Calculated properties

| formula | symmetry | functional | remark | result |
|---|---|---|---|---|
| SnPtS3Se | Cm | r²SCAN+D3(BJ) | - | lowest zone-center optical phonon frequency (negative if imaginary) 93.63 cm^-1 |
| Ir7V | Fm-3m | DFT-PBEsol | - | lowest zone-center optical phonon frequency (negative if imaginary) 86.49 cm^-1; electron-phonon mass enhancement parameter λ 0.392; conduction-electron mean free path at 300 K 8.283 nm |
| Al4CuPdY2 | Amm2 | hybrid DFT (HSE06) | - | cell volume per atom 19 Å3/atom |
| H6RbRuY | F-43m | MACE-MPA-0 (machine-learned potential) | doubtful: the cell is unstable against strain in DFT | bulk elastic modulus 59 GPa |